Calculated properties

1. Mn2FeSn (space group Ama2): SevenNet-l3i5 (machine-learned potential) lowest optical phonon at the zone centre (negative if imaginary) 79.91 cm⁻¹
2. HfTi2C3 (space group P-3m1): DFT-PBE lowest optical phonon at the zone centre (negative if imaginary) 160.4 cm⁻¹
3. Au2AgSn (space group #187): DFT (LDA) lowest optical phonon at the zone centre (negative if imaginary) 82.45 cm⁻¹
4. RuRh5 (space group C2/m): PET-OMat-S (machine-learned potential) lowest optical phonon at the zone centre (negative if imaginary) 124.9 cm⁻¹
5. FeCoB (space group #46): PET-OMat-S (machine-learned potential) lowest optical phonon at the zone centre (negative if imaginary) 157.5 cm⁻¹
6. Ca4PAsI2 (space group #12): DFT-PBE lowest optical phonon at the zone centre (negative if imaginary) 51.80 cm⁻¹
7. RhAuPb4 (space group #97): PET-OMAD-S (machine-learned potential) lowest optical phonon at the zone centre (negative if imaginary) 41.50 cm⁻¹
8. Sn2Si3C4Ge (space group #156): PET-OMat-S (machine-learned potential) lowest optical phonon at the zone centre (negative if imaginary) 71.92 cm⁻¹
9. WMoTe4 (space group Cm): PBE+D3(BJ) lowest optical phonon at the zone centre (negative if imaginary) 72.43 cm⁻¹
10. Na3Pb2 (space group #12): DFT-PBE lowest optical phonon at the zone centre (negative if imaginary) 30.91 cm⁻¹
11. Ga3Al2P4As (space group #160): SevenNet-l3i5 (machine-learned potential) lowest optical phonon at the zone centre (negative if imaginary) 49.50 cm⁻¹
12. ScGaO3 (space group #12): DFT-PBEsol lowest optical phonon at the zone centre (negative if imaginary) 88.54 cm⁻¹, mean electronic relative permittivity 4.179, long-wavelength refractive index (mean over directions) 2.044
13. NbW2Mo2 (space group #69): MACE-MPA-0 (machine-learned potential) lowest optical phonon at the zone centre (negative if imaginary) 80.84 cm⁻¹
14. KLaTi2O6 (space group I-42m): DFT-PBEsol lowest optical phonon at the zone centre (negative if imaginary) -47.96 cm⁻¹
15. Mo2CSi (space group Pmn21): SevenNet-0 (machine-learned potential) lowest optical phonon at the zone centre (negative if imaginary) 64.56 cm⁻¹
16. MgTiO3 (space group C2/m): DFT-PBEsol lowest optical phonon at the zone centre (negative if imaginary) 131.3 cm⁻¹, mean electronic relative permittivity 4.552, long-wavelength refractive index (mean over directions) 2.134; vs expt.: MgTiO3 (geikielite (hexagonal), R-3): refractive index 2.19 (mean index)